Calculated properties

1. monoclinic Ba-Mg-Cd-Au compound Ba3Mg3CdAu4 [Cm]: r2SCAN volume 27.1 Å³/atom
2. orthorhombic CdSnSCl2 [Cmcm]: r2SCAN hole mass (harmonic mean over directions) 1.620 m_e